First-principles data

| Crystal | Symmetry | Method | Enthalpy of formation [eV per atom] | experiment |
|---|---|---|---|---|
| NdScO3 | P63cm | r2SCAN | -3.7 | - |
| Fe₈Mn | R3̄ | r2SCAN | 0.1 | - |
| Zr2CBi | P63/mmc | r2SCAN | -0.8 | - |
| MgHo₂GeO₆ | P2₁/c | r2SCAN | -3.2 | - |
| Y6In2O | Fm-3m | r2SCAN+rVV10 | -1.0 | - |
| AuGe₂ | Pnnm | r2SCAN | 0.1 | - |
| Li4Co3Sn3Sb2O16 | Cm | r2SCAN+U+rVV10 | -1.8 | - |
| strontium dioxide (SrO₂) | I4/mmm | r2SCAN | -2.1 | formation enthalpy = -640 kJ/mol (298 K) |
| ScLaTeO₆ | P3̄1c | r2SCAN | -2.7 | - |
| Sc₂SiTe | P6₃/mmc | r2SCAN | -1.1 | - |
| YThCo4B4 | P4/mmm | r2SCAN | -0.5 | - |
| double perovskite Ba2MgWO6 | Fm-3m | r2SCAN | -3.0 | - |